Computed values

hexagonal HfNbN2 [P63/mmc] was studied in r²SCAN, where its energy of formation equals -1.50 eV per atom.
orthorhombic Pb2Sb2O4BrCl [Amm2] was studied in GGA-PBEsol, where its volume equals 18.9 Å³ per atom.
Within HSE, orthorhombic Sn3Si2 [Imm2] ([010] axis strained uniaxially by -1%) is found to have an energy relative to the unstrained cell of 0.927 meV/atom and a uniaxial stress, positive in tension of -1.042 GPa.
Within TASK, BiNbO4 [C2/c] (remark: doubtful) is found to have a hole mass (harmonic mean over directions) of 0.789 m_e.
Within r²SCAN, tetragonal barium plumbate (biaxially strained by +1% in the (100) plane) is found to have a theoretical smallest direct gap of 0.164 eV.
Within rVV10+SOC, Mg2Cd2STe3 [Pmm2] is found to have a lowest optical phonon at the zone centre (negative if imaginary) of 33.38 cm⁻¹.
rhombohedral HgMg2S2Se [R3m] was studied in PET-OMAD-S (machine-learned potential), where its volume equals 24.5 Å³ per atom.
HfTiS3Se [Cm] was studied in rVV10 (remark: doubtful: it relaxed to a cell whose proportions differ from the given one's by over 8%), where its theoretical band gap equals 0.00 eV.
rhombohedral GeSb3 [R-3m] was studied in HSE, where its energy of formation equals 0.11 eV per atom.
Within optB88-vdW, trigonal SrAg2Se2 [P-3m1] is found to have a volume of 25.0 Å³ per atom.
Within r2SCAN+D3(BJ), SnSTe [R-3m] (on the lattice of TiSTe) is found to have a lowest optical phonon at the zone centre (negative if imaginary) of 34.15 cm⁻¹.
B19 TiPt (under +2.25% shear between [100] and [010]) was studied in HSE, where its theoretical band gap equals 0.00 eV.